| Compound | Space group | System | Functional | Remark | Q at fixed vacancy concentration [eV] |
|---|---|---|---|---|---|
| nickel monosilicide (NiSi) | Pnma | In diffusing by the vacancy mechanism, replacing silicon, paired with a silicon vacancy, b the shortest and c the longest axis | optB86b-vdW on r2SCAN geometries | the same calculation in r2SCAN missed its lab check; an upper bound | 1.32 |